{"formula": "Y-Au compound YAu2", "sg": "Cmcm, no. 63", "xc": "DFT-r2SCAN", "ε1 at 633 nm": -12, "imaginary permittivity ε″ at 633 nm": 11}
{"formula": "Mg-Ag-Sn compound Mg3AgSn2", "sg": "P4/mmm, no. 123", "xc": "DFT-r2SCAN", "elastic tensor component C11 [GPa]": 67.8, "elastic tensor component C12 [GPa]": 41.5, "elastic tensor component C13 [GPa]": 55.3, "elastic tensor component C33 [GPa]": 50.1, "elastic tensor component C44 [GPa]": 14.5, "elastic tensor component C66 [GPa]": 12.9}
{"formula": "SrRhIrP2", "sg": "I-4m2", "xc": "DFT-r2SCAN", "reflectivity at 450 nm [%]": 35, "reflectivity at 550 nm [%]": 37, "reflectivity at 633 nm [%]": 42, "reflectivity at 650 nm [%]": 42}
{"formula": "chromium zirconium oxide (CrZrO4)", "sg": "P2/c, no. 13", "xc": "r2SCAN+U shifted to the HSE06 gap", "refractive index along the b axis at 589 nm": 2.41, "refractive index at 589 nm approximately along c*": 2.51, "n (λ = 589 nm, E at 5° to a)": 2.72}